## gas-phase reaction SbH2(OMe) → SbH2 + OMe
PBE0-D3(BJ) results
length of the Sb-O bond to the dissociating ligand before dissociation: 1.961 Å
cumulative Wiberg-Mayer bond order of the leaving ligand to the remaining fragment: 0.77
relaxed force constant of the bond that breaks: 315 N/m
Bader charge of the leaving ligand in the reactant: -0.62 e
electronic bond dissociation energy without fragment relaxation: 274 kJ mol⁻¹

## gas-phase reaction SbCl3(OH2) → SbCl3 + H2O
PBE0-D3(BJ) results
remark: a ligand is only loosely held
length of the Sb-O bond to the dissociating ligand before dissociation: 2.757 Å
cumulative Wiberg-Mayer bond order of the leaving ligand to the remaining fragment: 0.10
Bader charge of the leaving ligand in the reactant: 0.02 e
electronic bond dissociation energy without fragment relaxation: 38 kJ mol⁻¹

## the gas-phase reaction SbCl2(OMe) → SbCl2 + OMe
PBE0-D3(BJ) results
length of the Sb-O bond to the dissociating ligand before dissociation: 1.925 Å
cumulative Wiberg-Mayer bond order of the leaving ligand to the remaining fragment: 0.81
relaxed force constant of the bond that breaks: 343 N/m
Bader charge of the leaving ligand in the reactant: -0.59 e
electronic bond dissociation energy without fragment relaxation: 309 kJ mol⁻¹